We ran HSE06 on hydrogen–vacancy complex (one H in V_O) in amorphous InGaZnO<sub>4</sub> quenched at a rate of 270 K ps⁻¹ (mean across sites) (remark: a learned potential made the glass; not checked against measurements) and found that its ΔE<sub>fill</sub> per H from H<sub>2</sub> gas, empty vacancy q = 0, filled vacancy q = +1, E<sub>F</sub> at CBM (negative = energetically favourable) is -0.39 eV and its ΔE<sub>fill</sub> per H from H<sub>2</sub> gas, empty vacancy q = +2, filled vacancy q = +1, E<sub>F</sub> at CBM (negative = energetically favourable) is -0.60 eV.